DFT results

## CdInPuCl6 (space group P-31c)
r2SCAN+U results
calculated direct band gap: 2.00 eV
calculated energy gap including spin-orbit interaction: 1.85 eV

## Cs2TlRuOF5 (space group I4mm)
DFT-HSE06 results
calculated direct band gap: 3.32 eV

## Rb3TiCl4F2 (space group I4/mmm)
DFT-HSE06 results
calculated direct band gap: 3.70 eV

## YbB2O4Cl (space group P-1)
DFT-HSE06 results
calculated direct band gap: 3.02 eV